Simulation summary

At the PBE+U level, Ba2FeAl2O6 (#12) shows a net magnetization of 0.00 μB/atom.

According to revPBE, RuSi (ruthenium monosilicide) (#216) has a volume of 19.1 Å³ per atom.

At the rev-vdW-DF2 level, B2NP (#187) (remark: without LO-TO splitting) shows an ω_max(Γ) of 1339 cm⁻¹.

At the optB88-vdW level, MgB2Br8 (#164) shows a calculated energy band gap of 2.13 eV.